Pd3Hf5 [No. 123] was studied in r2SCAN, where its a equals 3.266 Å and its cell parameter along the c axis equals 14.32 Å.
Al5P4Sb [I-4] was studied in r2SCAN, where its a equals 8.865 Å and its cell parameter along the c axis equals 5.614 Å.
Zr3CoAl3Sn2 [P-62m] was studied in r2SCAN, where its a equals 7.020 Å, its cell parameter along the c axis equals 3.997 Å, its density ρ equals 6.337 g/cm3, its mean NN distance equals 2.617 Å and its separation of the closest pair of atoms equals 2.542 Å.
Ti2Si [P-62m] was studied in r2SCAN, where its a equals 6.866 Å, its cell parameter along the c axis equals 3.461 Å, its density ρ equals 4.365 g/cm3, its mean NN distance equals 2.581 Å and its average distance d_avg from Si to the 9 nearest atoms equals 2.639 Å.
Within r2SCAN+D3(BJ), Al substituting for In (site 3 of 3) in In3GaSe4 [Cm] (1 in 12) is found to have an a of 7.881 Å, a lattice constant b of 33.42 Å, a cell parameter along the c axis of 3.935 Å, an average of the 4 shortest interatomic distances from the doping site of 2.503 Å and a volume change per atom of -1.194 %.
PdAu6Al [Fmmm] was studied in PBEsol, where its a equals 5.614 Å, its lattice constant b equals 5.631 Å, its cell parameter along the c axis equals 16.55 Å, its density ρ equals 16.70 g/cm3, its mean NN distance equals 2.797 Å and its average distance d_avg from Al to the 12 nearest atoms equals 2.799 Å.
Bi2GeO5 [Cm] was studied in PBEsol, where its a equals 7.520 Å, its lattice constant b equals 8.192 Å and its cell parameter along the c axis equals 5.630 Å.
rock-salt ScAs [Fm-3m] was studied in r2SCAN, where its a equals 5.475 Å, its density ρ equals 4.853 g/cm3, its mean NN distance equals 2.737 Å and its separation of the closest pair of atoms equals 2.737 Å. When ScAs (Fm-3m) is measured, a = 5.49 Å (rock-salt).